First-principles data

Crystal, Space group, Theory, Result
rhombohedral Cs₄MnAs₂Cl₁₂, R3̄m, r2SCAN+U+rVV10, heat of formation -1.65 eV/atom
cubic Tl₂CuRhF₆, Fm3̄m, DFT-r2SCAN, energy spacing of the two uppermost valence bands 0.00 eV